Ca2IrBiO6 in R-3, no. 148 / MACE-MPA-0 (machine-learned potential) / lowest zone-center optical phonon frequency (negative if imaginary): 113.2 cm⁻¹
Mg4SiGe3N8 in P-4, no. 81 / PET-OMAD-S (machine-learned potential) / lowest zone-center optical phonon frequency (negative if imaginary): 174.2 cm⁻¹
HgZn3S3Te in R3m, no. 160 / PET-OMat-S (machine-learned potential) / lowest zone-center optical phonon frequency (negative if imaginary): 22.26 cm⁻¹
Co2Pb5 in R-3m / MACE-MPA-0 (machine-learned potential) / lowest zone-center optical phonon frequency (negative if imaginary): 51.52 cm⁻¹